Simulation summary

formula	symmetry	case	theory	remark	result
Cd2Zn5S5Se2	R3m	-	DFT (PBEsol)	-	bulk modulus 68 GPa
RhBiSe	P2_13	-	PBEsol+DMFT	-	largest lasting moment of a d shell in the paramagnet 0.035 μB; largest instantaneous moment of a d shell 1.166 μB
Pd3ZnIn2	P4/mmm	Cu substitutional on Pd (next to 4 In, 6 Pd and 4 Zn), 1 in 12	SOGGA	-	density of states within about 0.4 eV of the Fermi level 0.363 states/eV per atom
MgCd5Te6(010) slab	Cm	13.7 Å film	r²SCAN+D3(BJ)-ATM	-	electron affinity 3.77 eV
Rb2Co2NiS4	Fmmm	Au substitutional on Ni, 1 in 4	r²SCANh	-	net spin moment of the cell 9 μB
Co5Ni4CuAg2	Cm	-	MACE-MPA-0 (machine-learned potential)	-	bulk modulus 157 GPa
AgBGeO4(100) slab	I-4	4.9 Å film	HSE06 hybrid DFT	-	electron affinity 2.61 eV
Al2Cu	-	(010) surface slab, about 8 Å thick ({110} on the underlying cubic axes), with Ru for the outermost Cu	HSE06 hybrid DFT	doubtful	density of states within about 0.2 eV of the Fermi level 0.273 states/eV per atom
Ag2Cu2In	R-3m	-	DFT (PBEsol)	-	density of states within about 0.2 eV of the Fermi level 0.285 states/eV per atom
NiSn2(100) slab	Pnma	10.1 Å film	OFR2	doubtful: it includes the strain energy of another functional's geometry	surface energy 0.91 J/m²
ZrSHBr	-	neutral missing Zr atom in a sheet, 48-atom cell	HISS	doubtful	electron affinity 4.69 eV
Ta3In(110) slab	P4/mmm	9.6 Å film	BLYP	-	work function 4.05 eV
PtPd2Te6	-	(11-20) film, about 10 Å thick ({10-10} on the underlying hexagonal axes)	DFT (PBEsol)	-	lattice constant a 6.509 Å; lattice constant b 9.559 Å; mean distance to the nearest neighbour 2.639 Å; height between the outermost atoms 9.074 Å
TaW6	R-3	(10-10) surface, 10.3 Å film	HSE06 hybrid DFT	doubtful: it includes the strain energy of another functional's geometry	surface energy 3.85 J/m²
Ca2Ru3O8	C2/m	-	HSE06 hybrid DFT	-	magnetic moment 0.31 μB per atom
Cu2ZnGeS2Te2	Fmm2	neutral Zn on the Te site, 32-atom cell, from the pure elements	r²SCAN+SOC	doubtful: it includes the strain energy of another functional's geometry	formation energy 1.49 eV
LuNbO4	C2/m	(001) surface, 13.5 Å film	HISS+SOC	-	calculated band gap 5.54 eV
TiB	Pnma	(110) surface, 4.1 Å film	MVS	-	density of states within about 0.2 eV of the Fermi level 0.653 states/eV per atom
Bi2InSb3Te9	P3m1	-	r²SCAN+D3(BJ)	-	lattice constant a 4.319 Å; lattice constant c 30.91 Å
CrNbCN	P4/mmm	neutral O interstitial, 32-atom cell	HSEsol	-	net spin moment of the cell 0.005 μB; largest spin moment on one atom 2.600 μB
Cu2ZnSiSe4	P1	-	r2SCAN meta-GGA	-	electron effective mass 0.13 electron masses
Cr4Al	-	(110) surface slab, about 9 Å thick ({310} on the underlying cubic axes)	DFT-LDA	doubtful: the pseudopotential, basis or grid may have caused an error	work function 3.42 eV
Mg2Zn6S2Te5I	Cm	middle pair	HSE06 hybrid DFT	doubtful	calculated widest gap near the Fermi level 1.778 eV
Ti6PtTe2(10-10) slab	P-62m	12.5 Å film	HSE06 hybrid DFT	-	density of states within about 0.2 eV of the Fermi level 0.590 states/eV per atom
Cu2Sb3(10-11) slab	R-3c	11.2 Å film	DFT-LDA	-	density of states within about 0.2 eV of the Fermi level 0.412 states/eV per atom
AlAsSiS	P3m1	sheet, 3 layers	rVV10	-	cleavage energy 0.34 J/m²
silver aluminum sulfide (AgAlS2)	Pna2_1	(010)-oriented surface, 3.9 Å film	DFT (PBEsol)	-	electron affinity 3.40 eV
Sc4Ni5Zn	P4/mmm	neutral missing Zn atom, 40-atom cell, from the pure elements	r2SCAN meta-GGA	-	formation energy 1.82 eV
La8Al2Ge	C2/m	-	r2SCAN meta-GGA	-	volume 31.3 Å³ per atom
TaTi2O6(001) slab	P4_2/mnm	4.5 Å film	BLYP	-	electron affinity 3.13 eV
ordered Ga0.6Al0.4P0.2As0.8	P1	neutral missing Al atom (next to 4 As), 30-atom cell, from the pure elements	r2SCAN meta-GGA	-	formation energy 4.33 eV
NbAu5	P2/m	-	r2SCAN meta-GGA	-	volume 17.6 Å³ per atom